DFT results

crystal  space group  system  theory  remark  result
tetragonal Ru<sub>4</sub>Ti  I4/m  -  HSE06  -  density of states within about 0.2 eV of the Fermi level 0.879 states/eV per atom
tetragonal Al<sub>2</sub>LaSb  P4/mmm  same cell size and shape as LaSn<sub>2</sub>Sb  r²SCAN  -  density of states within about 0.2 eV of the Fermi level 0.564 states/eV per atom; mean Fermi velocity 7.132 10⁵ m/s
orthorhombic La<sub>2</sub>Ni<sub>2</sub>Sn  Immm  -  HISS+SOC  -  density of states within about 0.2 eV of the Fermi level 0.234 states/eV per atom
SrMgZn2Al2  P-3m1  -  PBEsol+D3(BJ)  -  density of states within about 0.2 eV of the Fermi level 0.386 states/eV per atom
hexagonal InSbSn  P6<sub>3</sub>mc  +2.4% uniaxial strain parallel to [0001]  PBEsol  -  density of states within about 0.2 eV of the Fermi level 0.450 states/eV per atom; energy relative to the unstrained cell 1.983 meV/atom; uniaxial stress, positive in tension 1.006 GPa
NiVF6  R-3  -  PBEsol+SOC  not the ground state  density of states within about 0.2 eV of the Fermi level 0.997 states/eV per atom; largest spin moment on one atom 1.624 μB; largest orbital moment on one atom, in size 0.161 μB
CdCu  P4/mmm  -  r²SCAN  -  density of states within about 0.2 eV of the Fermi level 0.245 states/eV per atom; mean Fermi velocity 14.29 10⁵ m/s
HfAuAl  P-6m2  -  GAM  -  density of states within about 0.2 eV of the Fermi level 0.500 states/eV per atom; mean Fermi velocity 4.978 10⁵ m/s; Drude plasma energy (mean over directions) 4.491 eV; Drude plasma energy (in the basal plane) 3.803 eV; Drude plasma energy (along c) 5.620 eV; resistivity times mean free path, ρλ (mean over directions) 13.77 10⁻¹⁶ Ω m²
cubic MgNY<sub>3</sub>  Pm-3m  -  r²SCAN  -  density of states within about 0.2 eV of the Fermi level 1.003 states/eV per atom; shear modulus (Hill average) 51.03 GPa; Young's modulus (Hill average) 125.1 GPa; elastic constant C11 129.8 GPa; elastic constant C12 48.91 GPa; elastic constant C44 59.60 GPa
orthorhombic NZr<sub>4</sub>  Cmmm  -  r2SCAN+rVV10  -  density of states within about 0.2 eV of the Fermi level 0.583 states/eV per atom
gamma-CuTi-type AgTi  -  under +3.6% shear between [100] and [001]  optB88-vdW  -  density of states within about 0.2 eV of the Fermi level 0.520 states/eV per atom; mean Fermi velocity 3.583 10⁵ m/s; energy relative to the unstrained cell 3.709 meV/atom; shear stress 1.958 GPa
tetragonal CuMoTi<sub>2</sub>  P4/mmm  same cell size and shape as Ti<sub>2</sub>MoAl  r2SCAN+SOC  -  density of states within about 0.2 eV of the Fermi level 0.949 states/eV per atom; mean Fermi velocity 3.272 10⁵ m/s